* monoclinic IrRuRh₃Pt₂ (Cm): PBEsol mean atomic volume 14.0 Å³/atom
* rhombohedral Sc₄AgCu₂Zn (R3̄m): HISS electronic density of states near the Fermi level (within about 0.4 eV) 0.536 states/eV per atom
* Ga3Al2N2P3 (I-4m2), (100) surface, 7.2 Å film: HSE06 (remark: doubtful: it includes the strain energy of another functional's geometry) γ_surf 0.81 J/m²
* Ga6PAs4Sb (Pmm2), neutral Ga vacancy (site 4 of 6), 24-atom cell: PBEsol computed energy gap between occupied and unoccupied states 0.000 eV, computed largest spacing between adjacent energy levels near the Fermi level 0.307 eV
* orthorhombic MgScInS₄ (Imma), Sb_S defect (next to 1 In, 2 Mg and 1 Sc), substitution level 1/16: HSE06 (remark: doubtful) total spin magnetic moment of the cell 1 μB, maximum atom-resolved spin moment 0.502 μB
* (100)-oriented tetragonal MgLaIrSi₂ surface (I4̄m2), t_film = 8.2 Å: HSE06 (remark: doubtful: it includes the strain energy of another functional's geometry) γ_surf 1.47 J/m²
* monoclinic K₂TlInO₄ (P2/m): HSE06 computed largest spacing between adjacent energy levels near the Fermi level 2.585 eV, computed energy gap between occupied and unoccupied states 2.585 eV
* (112̄0)-oriented trigonal CsTlTe surface (P3m1), t_film = 14.9 Å: PBEsol conduction band minimum below the vacuum level 2.03 eV